Within LAK ΔSCF on r²SCAN geometries, an In atom (with a share of the trapped electrons; neighbours O at 2.15, 2.17, 2.28 and 2.40 Å; nearest metal In at 2.83 Å; 1.9 Å from the defect) at an O vacancy (charge 0; the missing O was bonded to 3 In; nearest metals In at 1.8 Å, In at 1.9 Å, In at 2.7 Å, Zn at 3.0 Å and Zn at 3.3 Å) in indium zinc oxide (amorphous, 1 In per 1 Zn) (remark: not checked against measurements; a learned potential made the glass) is found to have an In 3d BE shift vs. mean In BE of the defect-free film of 0.20 eV.
Within HSE06 ΔSCF on r²SCAN geometries, an In atom (with a share of the trapped electrons; neighbours O at 2.08, 2.28, 2.32 and 2.46 Å; nearest metal Zn at 2.61 Å; 3.8 Å from the defect) at interstitial H (charge -1; as a hydroxyl; nearest metals Zn at 2.4 Å, In at 2.7 Å, In at 2.8 Å, Ga at 2.9 Å and In at 3.1 Å) in amorphous In-Ga-Zn oxide (In:Ga:Zn = 2:2:1) (remark: not checked against measurements; a learned potential made the glass; metals trap two of the electrons, and in HSE06 such forms are almost never as stable as charge +1; without the cell's charged background, about 0.2 eV higher per unit of positive charge) is found to have an In 3d BE shift vs. mean In BE of the defect-free film of -0.56 eV.
Within HSE06 ΔSCF on r²SCAN geometries, an In atom (with a share of the trapped electrons; neighbours O at 2.15 and 2.18 Å; nearest metal Zn at 2.85 Å; 1.23 Å from the defect) at an O vacancy (charge 0; the missing O was bonded to 1 In and 3 Zn; nearest metals In at 1.2 Å, Zn at 2.0 Å, Zn at 2.4 Å, Zn at 2.8 Å and Zn at 3.3 Å) in amorphous In-Ga-Zn-O (In:Ga:Zn = 3:1:1) (remark: not checked against measurements; a learned potential made the glass) is found to have an In 3d BE shift vs. mean In BE of the defect-free film of 0.05 eV.
An In atom (with a share of the trapped electrons; neighbours O at 2.11, 2.17, 2.33, 2.37 and 2.44 Å; nearest metal Ga at 2.60 Å; 2.51 Å from the defect) at interstitial H (charge -1; as a hydroxyl; nearest metals In at 2.4 Å, In at 2.5 Å, In at 2.6 Å, Ga at 2.8 Å and In at 3.1 Å) in amorphous In-Ga oxide (In:Ga = 2:1) was studied in HSE06 ΔSCF on r²SCAN geometries (remark: not checked against measurements; a learned potential made the glass; the structure isn't a minimum in HSE06; it may ionize in a larger cell; metals trap two of the electrons, and in HSE06 such forms are almost never as stable as charge +1; without the cell's charged background, about 0.2 eV higher per unit of positive charge), where its In 3d BE shift vs. mean In BE of the defect-free film equals -0.85 eV.
Within LAK ΔSCF on r²SCAN geometries, an In atom (with a share of the trapped electrons; neighbours O at 2.11, 2.13 and 2.17 Å; nearest metal In at 2.80 Å; 3.19 Å from the defect) at an O vacancy holding one H (charge -1; as H on metal; the missing O was bonded to 1 In, 1 Ga and 2 Zn; nearest metals Zn at 1.9 Å, Ga at 1.9 Å, Zn at 2.4 Å, In at 3.2 Å and Ga at 3.4 Å) in amorphous In-Ga-Zn-O (In:Ga:Zn = 3:1:2) (remark: not checked against measurements; a learned potential made the glass; it may ionize in a larger cell; metals trap two of the electrons, and in HSE06 such forms are almost never as stable as charge +1; without the cell's charged background, about 0.2 eV higher per unit of positive charge) is found to have an In 3d BE shift vs. mean In BE of the defect-free film of -0.21 eV.
Within LAK ΔSCF on r²SCAN geometries, an In atom (with a share of the trapped electrons; neighbours O at 2.10, 2.12, 2.12 and 2.64 Å; nearest metal In at 2.88 Å; 3.46 Å from the defect) at an O vacancy holding one H (charge -1; as H on metal; the missing O was bonded to 2 In, 1 Ga and 1 Zn; nearest metals Zn at 1.9 Å, In at 2.0 Å, In at 2.5 Å, Ga at 2.6 Å and Zn at 3.2 Å) in amorphous In-Ga-Zn-O (In:Ga:Zn = 2:1:2) (remark: not checked against measurements; a learned potential made the glass; metals trap two of the electrons, and in HSE06 such forms are almost never as stable as charge +1; without the cell's charged background, about 0.2 eV higher per unit of positive charge) is found to have an In 3d BE shift vs. mean In BE of the defect-free film of -0.34 eV.
Within HSE06 ΔSCF on r²SCAN geometries, an In atom (neighbours O at 2.04, 2.07, 2.13 and 2.53 Å; H at 1.84 Å; nearest metal In at 3.22 Å; 1.84 Å from the defect) at an O vacancy holding one H (charge +1; as H on metal; the missing O was bonded to 3 In and 1 Zn; nearest metals In at 2.1 Å, In at 2.2 Å, Zn at 2.4 Å, In at 2.8 Å and In at 3.4 Å) in amorphous In-Ga-Zn-O (In:Ga:Zn = 10:1:1) (remark: not checked against measurements; a learned potential made the glass; without the cell's charged background, about 0.2 eV higher per unit of positive charge) is found to have an In 3d BE shift vs. mean In BE of the defect-free film of 0.14 eV.
An In atom (neighbours O at 2.10, 2.14, 2.19, 2.20, 2.22 and 2.30 Å; nearest metal Zn at 2.96 Å) in amorphous In-Ga-Zn-O (In:Ga:Zn = 1:1:2) (defect-free, quenched sample 1) was studied in LAK ΔSCF on r²SCAN geometries (remark: not checked against measurements; a learned potential made the glass), where its In 3d BE shift vs. mean In BE of the defect-free film equals -0.32 eV.
Within HSE06 ΔSCF on r²SCAN geometries, an In atom (neighbours O at 2.08, 2.09, 2.17, 2.18 and 2.25 Å; nearest metal Zn at 2.92 Å) in amorphous In-Zn oxide (In:Zn = 1:5) (defect-free, quenched sample 1) (remark: not checked against measurements; a learned potential made the glass) is found to have an In 3d BE shift vs. mean In BE of the defect-free film of -0.13 eV.
Within r²SCAN ΔSCF, an In atom (with a share of the trapped electrons; neighbours O at 2.15, 2.17 and 2.18 Å; nearest metal Zn at 2.67 Å; 4.34 Å from the defect) at interstitial H (charge -1; as a hydroxyl; nearest metals In at 2.6 Å, In at 2.7 Å, In at 2.7 Å, Zn at 2.8 Å and Ga at 2.9 Å) in amorphous In-Ga-Zn-O (In:Ga:Zn = 5:1:6) (remark: not checked against measurements; a learned potential made the glass; metals trap two of the electrons, and in HSE06 such forms are almost never as stable as charge +1; includes a lasting rearrangement of the glass; without the cell's charged background, about 0.2 eV higher per unit of positive charge) is found to have an In 3d BE shift vs. mean In BE of the defect-free film of -0.11 eV.
An In atom (with a share of the trapped electrons; neighbours O at 2.06, 2.12, 2.46 and 2.51 Å; nearest metal In at 2.96 Å; 1.78 Å from the defect) at an O vacancy (charge 0; the missing O was bonded to 2 In and 1 Zn; nearest metals In at 1.8 Å, In at 1.9 Å, Zn at 2.0 Å, Ga at 3.0 Å and Zn at 3.4 Å) in a-InGaZnO4 obtained at a quenching rate of 3 K ps⁻¹ was studied in LAK ΔSCF on r²SCAN geometries (remark: not checked against measurements; a learned potential made the glass), where its In 3d BE shift vs. mean In BE of the defect-free film equals -0.36 eV.
Within HSE06 ΔSCF on r²SCAN geometries, an In atom (with a share of the trapped electrons; neighbours O at 2.13, 2.25, 2.26 and 2.40 Å; nearest metal In at 2.89 Å; 1.94 Å from the defect) at an O vacancy holding one H (charge -1; as H on metal; the missing O was bonded to 3 In; nearest metals In at 1.9 Å, In at 2.0 Å, In at 2.4 Å, In at 2.7 Å and Zn at 4.0 Å) in indium zinc oxide (amorphous, 5 In per 1 Zn) (remark: not checked against measurements; a learned potential made the glass; the structure isn't a minimum in HSE06; it may ionize in a larger cell; metals trap two of the electrons, and in HSE06 such forms are almost never as stable as charge +1; without the cell's charged background, about 0.2 eV higher per unit of positive charge) is found to have an In 3d BE shift vs. mean In BE of the defect-free film of -0.47 eV.
Within r²SCAN ΔSCF, an In atom (neighbours O at 2.14, 2.20, 2.21, 2.29 and 2.34 Å; H at 1.81 Å; nearest metal Zn at 2.96 Å; 1.81 Å from the defect) at interstitial H (charge -1; as H on metal; nearest metals In at 1.8 Å, In at 2.3 Å, In at 2.4 Å, Zn at 2.7 Å and In at 3.4 Å) in amorphous In-Ga-Zn-O (In:Ga:Zn = 5:1:3) (remark: not checked against measurements; a learned potential made the glass; usually not the lowest form at this charge; includes a lasting rearrangement of the glass; without the cell's charged background, about 0.2 eV higher per unit of positive charge) is found to have an In 3d BE shift vs. mean In BE of the defect-free film of -0.05 eV.
O in an interstitial position in zinc-blende indium phosphide (F-43m, no. 216) (charge 0, atom: In with 1 O at 2.09 Å and 3 P at 2.52 to 2.53 Å, 2.1 Å from the defect) was studied in PBEsol ΔSCF on r²SCAN geometries (remark: such values missed their lab check, which had only other elements; one k-point can split like atoms by about 0.3 eV), where its EB(In 3d) − EB(In 3d, perfect crystal) equals -0.04 eV.
An In atom (neighbours O at 2.07, 2.08, 2.11, 2.12 and 2.25 Å; nearest metal Zn at 3.04 Å) in amorphous In-Ga-Zn-O (In:Ga:Zn = 4:2:3) (defect-free, quenched sample 4) was studied in r²SCAN ΔSCF (remark: not checked against measurements; a learned potential made the glass), where its In 3d BE shift vs. mean In BE of the defect-free film equals -0.02 eV.
Within LAK ΔSCF on r²SCAN geometries, an In atom (neighbours O at 2.07, 2.12, 2.21, 2.23, 2.24 and 2.40 Å; nearest metal Ga at 3.03 Å; 2.66 Å from the defect) at interstitial H (charge +1; as a hydroxyl; nearest metals In at 2.7 Å, Ga at 2.9 Å, In at 2.9 Å, Ga at 3.2 Å and Ga at 3.3 Å) in amorphous In-Ga-Zn-O (In:Ga:Zn = 1:2:1) (remark: not checked against measurements; a learned potential made the glass; includes a lasting rearrangement of the glass; without the cell's charged background, about 0.2 eV higher per unit of positive charge) is found to have an In 3d BE shift vs. mean In BE of the defect-free film of 0.08 eV.
An In atom (with a share of the trapped electrons; neighbours O at 2.15, 2.22, 2.23 and 2.36 Å; nearest metal Zn at 2.52 Å; 2.73 Å from the defect) at an O vacancy holding one H (charge -1; as H on metal; the missing O was bonded to 1 In, 1 Ga and 2 Zn; nearest metals Ga at 1.5 Å, Zn at 1.9 Å, Zn at 2.6 Å, In at 2.7 Å and Ga at 3.6 Å) in amorphous In-Ga-Zn-O (In:Ga:Zn = 1:3:2) was studied in LAK ΔSCF on r²SCAN geometries (remark: not checked against measurements; a learned potential made the glass; it may ionize in a larger cell; metals trap two of the electrons, and in HSE06 such forms are almost never as stable as charge +1; without the cell's charged background, about 0.2 eV higher per unit of positive charge), where its In 3d BE shift vs. mean In BE of the defect-free film equals -0.78 eV.
Within LAK ΔSCF on r²SCAN geometries, an In atom (neighbours O at 2.03, 2.10, 2.16, 2.20 and 2.25 Å; nearest metal In at 3.32 Å; 2.56 Å from the defect) at interstitial H (charge +1; as a hydroxyl; nearest metals In at 2.6 Å, In at 2.7 Å, In at 2.8 Å, In at 2.9 Å and In at 3.1 Å) in a-In2O3 (remark: not checked against measurements; a learned potential made the glass; without the cell's charged background, about 0.2 eV higher per unit of positive charge) is found to have an In 3d BE shift vs. mean In BE of the defect-free film of 0.37 eV.
An In atom (neighbours O at 2.00, 2.09, 2.15, 2.17 and 2.20 Å; nearest metal Ga at 2.82 Å) in amorphous In-Ga-Zn oxide (In:Ga:Zn = 3:2:1) (defect-free, quenched sample 1) was studied in r²SCAN ΔSCF (remark: not checked against measurements; a learned potential made the glass), where its In 3d BE shift vs. mean In BE of the defect-free film equals 0.10 eV.
Within r²SCAN ΔSCF on HSE06 geometries, an In atom (bonded to 5 O at 2.19 to 2.35 Å and 1 Ga at 2.96 Å; 1.9 Å from the defect's centre; 4.7 Å into the amorphous InGaZnO4 from the interface) at an O vacancy (charge 0; 6.5 Å into the amorphous InGaZnO4 from the interface) in a stack of amorphous HfO2 on amorphous InGaZnO4 (remark: atoms' shifts narrowly missed their lab check; one small model of the interface) is found to have an In 3d core-level shift (CLS) referenced to the same atom in the defect-free cell of 0.07 eV.
An In atom (with a share of the trapped electrons; neighbours O at 2.10, 2.17, 2.24 and 2.29 Å; nearest metal In at 2.92 Å; 1.67 Å from the defect) at an O vacancy holding one H (charge -1; as H on metal; the missing O was bonded to 3 In and 1 Ga; nearest metals In at 1.6 Å, In at 1.7 Å, In at 2.5 Å, In at 3.3 Å and In at 3.4 Å) in amorphous In-Ga-Zn-O (In:Ga:Zn = 4:1:1) was studied in HSE06 ΔSCF on r²SCAN geometries (remark: not checked against measurements; a learned potential made the glass; it may ionize in a larger cell; metals trap two of the electrons, and in HSE06 such forms are almost never as stable as charge +1; without the cell's charged background, about 0.2 eV higher per unit of positive charge), where its In 3d BE shift vs. mean In BE of the defect-free film equals -0.63 eV.
The complex formed by substitutional In and substitutional Sb in diamond cubic silicon (Fd-3m, no. 227) (charge 0, atom: In with 3 Si at 2.50 Å and 1 Sb at 2.74 Å, part of the defect) was studied in r²SCAN ΔSCF (remark: such values missed their lab check, which had only other elements; one k-point can split like atoms by about 0.3 eV), where its ΔEB(In 3d) relative to In_Si (q = -1) equals 0.59 eV, its initial-state contribution to the In 3d core-level shift relative to substitutional In on the Si site in charge state -1 equals 0.56 eV and its final-state relaxation contribution to the In 3d BE shift (reference: In on the Si sublattice at charge -1) equals 0.03 eV.
Within r²SCAN ΔSCF, an In atom (neighbours O at 2.06, 2.15, 2.17, 2.37 and 2.44 Å; H at 1.81 Å; nearest metal Zn at 3.13 Å; 1.81 Å from the defect) at an O vacancy holding two H (charge 0; as two H on metals; the missing O was bonded to 4 In; nearest metals In at 2.1 Å, In at 2.2 Å, In at 2.7 Å, In at 3.0 Å and In at 3.5 Å) in indium zinc oxide (amorphous, 2 In per 1 Zn) (remark: not checked against measurements; a learned potential made the glass; the structure isn't a minimum in HSE06) is found to have an In 3d BE shift vs. mean In BE of the defect-free film of -0.42 eV.
The mean line of the regular In atoms inside the In0.5Al0.5As in a stack of fully strained In0.5Al0.5As on (001) In0.5Ga0.5As was studied in r²SCAN ΔSCF on HSE06 geometries (remark: one small model of the interface; the alloy is an ordered stand-in; includes this model's interface dipole), where its ΔBE(In 3d) vs. the In0.5Ga0.5As interior mean equals 0.09 eV.